{"compound": "YScMn2O6", "space_group": "P-3m1", "method": "DFT (PBE)", "remark": "not the ground state", "formation energy [eV/atom]": -2.62}
{"compound": "Ba1 Mg1 O7 Se2", "space_group": "Ama2, No. 40", "method": "r2SCAN meta-GGA", "remark": "doubtful", "formation energy [eV/atom]": -1.70}